At the GAM level, rhombohedral ordered Mg₀.₅Zn₀.₅Se (R3m) shows an electron effective mass of 0.14 electron masses. At the rVV10 level, monoclinic Pt₂Sn₂S₃Se₅ (Pm) (remark: doubtful) shows an electron effective mass of 0.76 electron masses. At the HSE level, cubic YKFr₂Cl₆ (Fm-3m) shows an electron effective mass of 0.39 electron masses. According to r²SCAN+D3(BJ)-ATM, tetragonal CdCs₂Cl₂Br₂ (I4/mmm) has an electron effective mass of 0.47 electron masses. At the r²SCAN level, Li2ZnSiS4 (Pmn21) shows an electron effective mass of 0.31 electron masses. At the r²SCAN+rVV10 level, triclinic Pd₂SiGeS₈ (P-1) (remark: doubtful) shows an electron effective mass of 0.55 electron masses. At the GGA-PBEsol level, CaInP (P3m1) shows an electron effective mass of 0.30 electron masses. According to TASK, tetragonal PbBaSe₂ (P4/mmm) has an electron effective mass of 0.21 electron masses. At the r²SCAN+SOC level, orthorhombic GaScY₂N₄ (Pmmm) shows an electron effective mass of 0.23 electron masses. According to HSE, monoclinic LiNaH₂S₂ (C2) has an electron effective mass of 0.45 electron masses. At the r²SCAN level, KCdP (P-6m2) shows an electron effective mass of 0.08 electron masses. According to DFT-LDA, orthorhombic ordered AlP₀.₆As₀.₄ (Imm2) (remark: doubtful) has an electron effective mass of 0.33 electron masses. According to DFT-LDA, monoclinic ZnPb₂O₂Br₂ (C2/m) has an electron effective mass of 0.37 electron masses. According to rVV10, triclinic N₄IBr₃Cl₄ (P-1) has an electron effective mass of 1.54 electron masses. According to GGA-PBEsol, La2Ga2O2Se3S (Pmc21) has an electron effective mass of 0.67 electron masses. At the r²SCAN+D3(BJ) level, rhombohedral ZrTeHBr (R3m) shows an electron effective mass of 0.80 electron masses. At the PBEsol+D3(BJ) level, orthorhombic CdBa₂Sb₂ (Cmc2₁) shows an electron effective mass of 0.29 electron masses. According to DFT-LDA, monoclinic ordered Sc₀.₅In₀.₅N (P2/m) has an electron effective mass of 0.42 electron masses. According to WC, SrCaO4 (C2) has an electron effective mass of 1.15 electron masses. According to GGA-PBEsol, tetragonal SnMnTl₂Se₄ (I-42m) has an electron effective mass of 0.38 electron masses. At the WC level, Li2Ba2ZrS5 (C2/m) shows an electron effective mass of 0.48 electron masses. According to DFT-LDA, rhombohedral IrNaSe₂ (R-3m) has an electron effective mass of 0.26 electron masses. At the HLE16 level, tetragonal Ca₄AsPO (I4mm) shows an electron effective mass of 0.42 electron masses. According to HSE, tetragonal SnGa₂MgN₄ (I-42m) has an electron effective mass of 0.18 electron masses. At the HSE12+SOC level, rhombohedral Hg₃CdS₃Te (R3m) shows an electron effective mass of 0.07 electron masses. At the r²SCAN level, MgYInSiO6 (R3) shows an electron effective mass of 0.40 electron masses. According to mBEEF, Pb2SnSSe2 (Imm2) has an electron effective mass of 0.16 electron masses. According to GGA-PBEsol, AuRhO2 (P63/mmc) has an electron effective mass of 0.53 electron masses. At the PBEsol+D3(BJ) level, tetragonal Al₂Se₅ (I4/m) shows an electron effective mass of 0.57 electron masses. According to GGA-PBEsol, triclinic MgHg₂PbTe₃S (P1) has an electron effective mass of 0.44 electron masses. According to r²SCAN+D3(BJ)-ATM, rhombohedral HfZnO₃ (R3c) has an electron effective mass of 0.41 electron masses. According to HSE, SrLaZnNbO6 (P1) (remark: doubtful) has an electron effective mass of 2.03 electron masses.